{"formula": "Pt2S4Se3Sn2Te", "case": "atomically thin sheet", "xc": "DFT-PBEsol", "mean nearest-neighbour (NN) spacing [Å]": 2.480, "thickness between the outermost atoms [Å]": 3.360, "lattice parameter a [Å]": 7.387, "b-axis lattice constant [Å]": 12.72, "average distance between Se and its 3 nearest neighbours [Å]": 2.627, "average distance between Te and its 3 nearest neighbours [Å]": 2.796}
{"formula": "anti-CdI2-type dititanium oxide", "sg": "P-3m1", "case": "(10-10) face, 15.5-Å-thick slab", "xc": "DFT-r2SCAN", "density of states within about 0.2 eV of the Fermi energy [states/eV per atom]": 0.878}
{"formula": "GeSi2N4", "sg": "Pm", "case": "Sb substituting for Ge (site 2 of 2), 1 in 4", "xc": "DFT-PBE", "lattice parameter a [Å]": 7.795, "b-axis lattice constant [Å]": 3.001, "lattice parameter c [Å]": 8.086, "mean dopant–neighbour distance over the 4 closest atoms [Å]": 2.027, "volume change per atom [%]": 3.146}
{"formula": "fcc nickel", "case": "(110) face, 9.9-Å-thick slab", "xc": "DFT-PBE", "density of states within about 0.2 eV of the Fermi energy [states/eV per atom]": 1.760, "near-EF spin polarization [%]": -82.38, "maximum local spin moment [Bohr magnetons]": 0.766}
{"formula": "cubic niobium carbide (NbC)", "sg": "F-43m", "case": "neutral vacancy on the carbon sublattice (VC), C-rich limit, 32-atom supercell", "xc": "DFT-PBE", "ΔEf [eV]": 1.6}
{"formula": "monoclinic IrNi2PtSi4", "sg": "Pm", "case": "germanium on the silicon site (GeSi) (next to 2 Ir, 3 Ni and 1 Pt), with 6.25% germanium", "xc": "DFT-PBE", "density of states within about 0.4 eV of the Fermi energy [states/eV per atom]": 0.300}
{"formula": "tetragonal ClCsITl", "sg": "P4mm", "case": "(110) face, 3.5-Å-thick slab", "xc": "HSE06@PBE", "electron affinity χ [eV]": 1.8}
{"formula": "molybdenum diselenide (MoSe2)", "case": "atomically thin sheet", "xc": "DFT-HSE06", "electron affinity χ [eV]": 3.5}